Computed values

r²SCAN run on Mg2Ir5ZnB2 in P4/mbm, (110)-oriented surface finished: r2SCAN molecular adsorption energy of CO = -2.49 eV